First-principles data

## N-vacancy defect near the interface of an amorphous Al2O3 film on amorphous Si3N4, 5.2 Å from interface 2 in a-Si3N4, coordinated by 3 Si
r2SCAN results
remark: one site in one model; shallow levels aren't counted; the defect moves or rebonds away from this site; its rebonding leaves an atom further out short of a bond
stable defect charge at EF − EV = 0, with EV that of a-Si3N4: 3 e
charge state of lowest formation energy at the conduction band minimum of amorphous Si3N4: -2 e